DFT results

formula & symmetry & case & theory & remark & result \\
\hline
chalcopyrite copper aluminum disulfide & - & -1.5% (110) biaxial strain & HSE & - & minimum optical phonon frequency ω_min at the Γ point (imaginary modes negative) 76.56 cm^-1 \\
ordered Sn0.1Ge0.9 & R3m & - & GGA-PBEsol & - & density of states N(E) averaged over approximately EF ± 0.2 eV 0.047 states/eV per atom \\
molybdenum mononitride & P6_3/mmc & - & HSE12 & - & density of states N(E) averaged over approximately EF ± 0.2 eV 0.249 states/eV per atom \\
MnFe5Al3 & Fmm2 & - & PBEsol+SOC & doubtful & density of states N(E) averaged over approximately EF ± 0.4 eV 0.880 states/eV per atom; maximum atom-resolved spin moment 1.488 Bohr magnetons; highest atom-resolved orbital moment mL in absolute value 0.022 Bohr magnetons \\
In3Al4P4As3 & R3m & - & HSE12s & - & cell volume per atom 23.6 Å^3/atom \\
Pt3Cd & P-6m2 & - & PET-OMat-S (machine-learned potential) & without LO-TO splitting & ω_max(Γ) 187 cm^-1 \\
Ag2ZnPbS4 & I-4 & - & GGA-PBEsol & without LO-TO splitting & ω_max(Γ) 293 cm^-1 \\
Sc2InYN4 & Cmmm & - & GGA-PBEsol & - & K0 191 GPa \\
Ba3MoO6 & R-3 & - & r²SCAN & without LO-TO splitting & ω_max(Γ) 732 cm^-1 \\
Mg2AuRh & P4/mmm & - & mBEEF & - & density of states N(E) averaged over approximately EF ± 0.2 eV 0.261 states/eV per atom \\
Sc2Ni2Si & Immm & -2.25% (001) biaxial strain & LDA & - & cell volume per atom 14.2 Å^3/atom \\
WOF3 & Cmcm & +1.6% (100) biaxial strain & r2SCAN+rVV10 & - & cell volume per atom 12.7 Å^3/atom \\
CaCoRuGe2 & I-4m2 & - & MACE-MPA-0 (machine-learned potential) & - & ΔEf -0.51 eV atom⁻¹ \\
HgCd2TeSe2 & Cm & - & GGA-PBEsol & - & calculated VBM–CBM gap 0.00 eV \\
CdCN2 & R-3m & -1.5% uniaxial strain along [11-20] & r²SCAN & - & static dielectric constant κ 11.0 \\
AgPbTeF & P4/nmm & - & GGA-PBEsol & without LO-TO splitting & ω_max(Γ) 224 cm^-1 \\
ordered CsSnCl2.5I0.5 & Amm2 & -2% (001) biaxial strain & GGA-PBEsol & - & cell volume per atom 34.7 Å^3/atom \\
Ag3SbO4 & P-43n & [110] axis strained uniaxially by -2% & r²SCAN & - & calculated VBM–CBM gap 0.00 eV \\
Ti3RuCN3 & P4mm & - & GGA-PBEsol & - & cell volume per atom 9.5 Å^3/atom \\
LiRuAs2O6 & R3 & - & HSE & not the ground state; doubtful & ΔEf -1.16 eV atom⁻¹ \\
WMoPt4 & P4/mmm & - & optB88-vdW & - & density of states N(E) averaged over approximately EF ± 0.2 eV 0.738 states/eV per atom; GH 110.2 GPa; modulus of elasticity (Hill average) 289.8 GPa; stiffness matrix element C11 468.8 GPa; stiffness matrix element C12 123.5 GPa; stiffness matrix element C13 189.2 GPa \\
InScZnO4 & R3m & - & SevenNet-0 (machine-learned potential) & - & ΔEf -2.22 eV atom⁻¹ \\
Ti3Zn & Pm-3n & - & MS-PBEl & - & cell volume per atom 16.1 Å^3/atom \\
Ga3BN3P & P3m1 & - & PET-OMAD-S (machine-learned potential) & - & ΔEf -0.54 eV atom⁻¹ \\